a single Ir adatom at a close-packed step of W(110) / transition-state theory on PBEsol with r²SCAN+rVV10's prefactor (remark: the same calculation in r2SCAN+rVV10 missed its lab check on barriers; the prefactor is assumed, and may be tenfold off) / rate per path of descending the step by exchange (25 °C) 3.6e-12 s⁻¹ / rate per path of descending the step by exchange (100 °C) 1.8e-07 s⁻¹ / rate per path of descending the step by exchange (250 °C) 0.042 s⁻¹ / rate per path of descending the step by exchange (400 °C) 40 s⁻¹
isolated Mo atom adsorbed at the B-type ledge of Ir(111) (triangular microfacet geometry) / transition-state theory on PBEsol with r²SCAN+rVV10's prefactor (remark: the same calculation in r2SCAN+rVV10 missed its lab check on barriers; the prefactor is assumed, and may be tenfold off) / rate per path of descending the step by exchange (25 °C) 3e+06 s⁻¹ / rate per path of descending the step by exchange (100 °C) 5e+07 s⁻¹ / rate per path of descending the step by exchange (250 °C) 1.2e+09 s⁻¹ / rate per path of descending the step by exchange (400 °C) 7.4e+09 s⁻¹
Cu monomer at an A step (square microfacet) on Pt(111) / transition-state theory on PBEsol (remark: the same calculation in r2SCAN+rVV10 missed its lab check on barriers; the prefactor is assumed, and may be tenfold off) / rate per path of descending the step by exchange (25 °C) 30 s⁻¹ / rate per path of descending the step by exchange (100 °C) 4600 s⁻¹ / rate per path of descending the step by exchange (250 °C) 1.5e+06 s⁻¹ / rate per path of descending the step by exchange (400 °C) 3.6e+07 s⁻¹
single Rh adatom at an A-type step on Rh(111) with Mg in every other edge site / transition-state theory on RPBE with PBEsol's prefactor (remark: the same calculation in r2SCAN+rVV10 missed its lab check on barriers; the adatom is metastable, as it's lower once it enters or rearranges the surface; the added element's arrangement is assumed; the prefactor is assumed, and may be tenfold off; only a scale, as the barrier is under 3 kT) / rate per path of descending the step by exchange (400 °C) 1.2e+11 s⁻¹